{"compound": "Mg3Cr2O7", "space_group": "Cmc21", "system": "temperature: 300", "method": "Boltzmann equation in the hybrid HSE06", "mean width of the phonons, as a share of their frequency, at 300 K by the Boltzmann equation in HSE06 [%]": 2.58, "share of the lattice thermal conductivity that is tunnelling between modes at 300 K by the Boltzmann equation in HSE06 [%]": 21.65}
{"compound": "silver chromium diselenide", "space_group": "R3m", "method": "Boltzmann equation in the hybrid HSE06", "mean width of the phonons, as a share of their frequency, at 300 K by the Boltzmann equation in HSE06 [%]": 18.15}
{"compound": "Ba6YMn(BO3)6", "space_group": "P-1", "system": "temperature: 300", "method": "Boltzmann equation in the hybrid HSE06", "mean width of the phonons, as a share of their frequency, at 300 K by the Boltzmann equation in HSE06 [%]": 2.70, "share of the lattice thermal conductivity that is tunnelling between modes at 300 K by the Boltzmann equation in HSE06 [%]": 16.39}
{"compound": "ordered SiTe0.875Se0.125", "space_group": "R3m", "system": "temperature: 300", "method": "Boltzmann equation in the hybrid HSE06", "mean width of the phonons, as a share of their frequency, at 300 K by the Boltzmann equation in HSE06 [%]": 1.75}
{"compound": "GeV2O6", "space_group": "P-1", "system": "temperature: 300", "method": "Boltzmann equation in the hybrid HSE06", "mean width of the phonons, as a share of their frequency, at 300 K by the Boltzmann equation in HSE06 [%]": 2.00, "share of the lattice thermal conductivity that is tunnelling between modes at 300 K by the Boltzmann equation in HSE06 [%]": 4.00}
{"compound": "Cu3MgFe2O8", "space_group": "C2/m", "system": "temperature: 300", "method": "Boltzmann equation in the hybrid HSE06", "mean width of the phonons, as a share of their frequency, at 300 K by the Boltzmann equation in HSE06 [%]": 0.88, "share of the lattice thermal conductivity that is tunnelling between modes at 300 K by the Boltzmann equation in HSE06 [%]": 1.42}
{"compound": "Sr6YMn(BO3)6", "space_group": "P-1", "system": "temperature: 300", "method": "Boltzmann equation in the hybrid HSE06", "mean width of the phonons, as a share of their frequency, at 300 K by the Boltzmann equation in HSE06 [%]": 3.29, "share of the lattice thermal conductivity that is tunnelling between modes at 300 K by the Boltzmann equation in HSE06 [%]": 26.86}
{"compound": "ZrMoN2 (zirconium molybdenum nitride)", "space_group": "P63/mmc", "system": "temperature: 300", "method": "Boltzmann equation in the hybrid HSE06", "mean width of the phonons, as a share of their frequency, at 300 K by the Boltzmann equation in HSE06 [%]": 0.24, "share of the lattice thermal conductivity that is tunnelling between modes at 300 K by the Boltzmann equation in HSE06 [%]": 0.19}
{"compound": "nickel sulfate", "space_group": "Pnma", "system": "temperature: 300", "method": "Boltzmann equation in the hybrid HSE06", "mean width of the phonons, as a share of their frequency, at 300 K by the Boltzmann equation in HSE06 [%]": 4.28, "share of the lattice thermal conductivity that is tunnelling between modes at 300 K by the Boltzmann equation in HSE06 [%]": 18.85}
{"compound": "ScV2O6 (scandium vanadium oxide)", "space_group": "Cm", "system": "temperature: 300", "method": "Boltzmann equation in the hybrid HSE06", "mean width of the phonons, as a share of their frequency, at 300 K by the Boltzmann equation in HSE06 [%]": 4.40, "share of the lattice thermal conductivity that is tunnelling between modes at 300 K by the Boltzmann equation in HSE06 [%]": 17.00}
{"compound": "AgZnMn4Se8", "space_group": "F-43m", "system": "temperature: 300", "method": "Boltzmann equation in the hybrid HSE06", "mean width of the phonons, as a share of their frequency, at 300 K by the Boltzmann equation in HSE06 [%]": 3.23}
{"compound": "sodalite-type Cd4Al6O12Te", "system": "temperature: 300", "method": "Boltzmann equation in the hybrid HSE06", "mean width of the phonons, as a share of their frequency, at 300 K by the Boltzmann equation in HSE06 [%]": 1.21}